Calculated properties

formula; case; theory; remark; result
amorphous form of AlOF; ligand transfer F* + AlCl3 → Cl* + AlFCl2, which hands Cl to a top Al atom (originally bonded to 4 F and 2 O), surface area of 1.39 nm² per cell; RPBE//r2SCAN+rVV10; "not checked against measurements; one site of one small amorphous model; the starting site has a lower form"; "energy of the most stable bound configuration located relative to reactants at infinite separation -0.77 eV; energy of the separated products relative to the most strongly bound state found 0.98 eV"
ZnF2 (110) surface; ligand transfer F* + SiCl4 → Cl* + SiFCl3, which hands Cl to a top Zn atom (originally bonded to 5 F), surface area of 1.65 nm² per cell; rev-vdW-DF2//r2SCAN+rVV10; not checked against measurements; "energy of the most stable bound configuration located relative to reactants at infinite separation -1.36 eV; energy of the separated products relative to the most strongly bound state found 0.59 eV"
β-ZrF4(100); ligand transfer F* + AlCl(CH3)2 → Cl* + AlF(CH3)2, which hands Cl to a top Zr atom (originally bonded to 6 F), 1.54 nm² cell; RPBE//r2SCAN+rVV10; not checked against measurements; "energy of the most stable bound configuration located relative to reactants at infinite separation -0.42 eV; energy of the separated products relative to the most strongly bound state found 0.60 eV"
MgF2 (110) surface; ligand transfer F* + AlCl(CH3)2 → Cl* + AlF(CH3)2, which hands Cl to a top Mg atom (originally bonded to 5 F), surface area of 1.58 nm² per cell; r2SCAN+rVV10; not checked against measurements; energy of the most stable bound configuration located relative to reactants at infinite separation -2.16 eV
fluorine-passivated wurtzite ZnO(10-10) with 11.9 fluorine atoms per nm²; ligand transfer F* + SiCl3(CH3) → Cl* + SiFCl2(CH3), which hands Cl to a top Zn atom (originally bonded to 4 F and 1 O), surface area of 1.34 nm² per cell; rev-vdW-DF2//r2SCAN+rVV10; "not checked against measurements; the surface is metastable, as it has a lower form"; "energy of the most stable bound configuration located relative to reactants at infinite separation -1.43 eV; energy of the separated products relative to the most strongly bound state found 0.43 eV"
fluorinated bixbyite In2O3(111) with 3.4 F/nm²; ligand transfer F* + AlCl(CH3)2 → Cl* + AlF(CH3)2, which hands Cl to a top In atom (originally bonded to 3 O and 3 F), surface area of 1.78 nm² per cell; r2SCAN+rVV10; not checked against measurements; "energy of the most stable bound configuration located relative to reactants at infinite separation -3.00 eV; energy of the separated products relative to the most strongly bound state found 2.40 eV"
α-AlF3(11-20); ligand transfer F* + TiCl4 → Cl* + TiFCl3, which hands Cl to a top Al atom (originally bonded to 5 F), 1.39 nm² cell; r2SCAN+rVV10; not checked against measurements; "energy of the most stable bound configuration located relative to reactants at infinite separation -1.84 eV; energy of the separated products relative to the most strongly bound state found 1.90 eV"
fluorinated β-phase Ga2O3(010) with 11.6 F per square nanometre; ligand transfer F* + AlCl2(CH3) → Cl* + AlFCl(CH3), which hands Cl to a top Ga atom (originally bonded to 3 F and 2 O), surface area of 1.37 nm² per cell; HSE06-D3(BJ)//r2SCAN+rVV10; "not checked against measurements; the surface is metastable, as it has a lower form"; "energy of the most stable bound configuration located relative to reactants at infinite separation -3.18 eV; energy of the separated products relative to the most strongly bound state found 2.48 eV"
LaF3(0001); ligand transfer F* + SiFCl3 → Cl* + SiF2Cl2, which hands Cl to a top La atom (originally bonded to 9 F), 1.33 nm² cell; RPBE//r2SCAN+rVV10; not checked against measurements; energy of the most stable bound configuration located relative to reactants at infinite separation 0.09 eV
HfF4 (100) surface; ligand transfer F* + BF2Cl → Cl* + BF3, which hands Cl to a top Hf atom (originally bonded to 6 F), surface area of 1.52 nm² per cell; rev-vdW-DF2//r2SCAN+rVV10; not checked against measurements; "energy of the most stable bound configuration located relative to reactants at infinite separation -0.84 eV; energy of the separated products relative to the most strongly bound state found 0.50 eV"